[DFT-PBEsol] CuGeAsTe (R3m, no. 160): density of states N(E) averaged over approximately E_F ± 0.4 eV = 0.295 states/eV per atom
[DFT-HSE06] Y2PTe (R-3m), (11-20) surface, 4.1 Å film (remark: doubtful): density of states N(E) averaged over approximately E_F ± 0.2 eV = 0.714 states/eV per atom
[MACE-MPA-0 (machine-learned potential)] Ti4FeZn (P4/mmm): K_0 = 136 GPa
[DFT-PBEsol] CaNi2Ga2, (100) film, about 8 Å thick, with Eu for the outermost Ca: density of states N(E) averaged over approximately E_F ± 0.2 eV = 0.845 states/eV per atom, spin polarization near E_F = 32.46 %, maximum site-projected spin moment = 6.762 Bohr magnetons
[HISS] Li6Nb2PO6 (P1, no. 1), middle pair (remark: doubtful: the moment doesn't fit the electron count, so bands are partly filled on this k-mesh): calculated widest band gap in the vicinity of the Fermi level = 0.750 eV, calculated energy gap between occupied and unoccupied states = 0.000 eV, net spin magnetisation per cell = 1 Bohr magnetons, maximum site-projected spin moment = 0.317 Bohr magnetons
[r2SCAN+rVV10] CuFeI4 (C2, no. 5), Ru_Fe defect, 1 in 6: maximum site-projected spin moment = 3.714 Bohr magnetons
[r2SCAN+D3(BJ)+SOC] NaSnBr3, Cl_Br defect (next to 3 Na and 3 Sn) in a sheet, 1 in 12: ionization potential = 6.48 eV
[DFT-PBEsol] RaPtBiO6 (P312), neutral O interstitial, 27-atom cell, from the pure elements: ΔE_f = 2.66 eV
[DFT-r2SCAN] Ag8Cu(0001) surface (P-31m, no. 162), 20.8 Å film: density of states N(E) averaged over approximately E_F ± 0.2 eV = 0.270 states/eV per atom
[HISS] VMo2 (I4/mmm), (001) surface, 18.4 Å film (remark: doubtful: it includes the strain energy of another functional's geometry): E_surf = 4.33 J/m^2
[DFT-r2SCAN] Hf5CoZn4 (P4/mmm), (110) surface, 4.6 Å film: E_surf = 1.88 J/m^2
[r2SCAN+D3(BJ)-ATM] Ti3Ru4Al (I4/mmm), (100) surface, 6.4 Å film: work function = 4.62 eV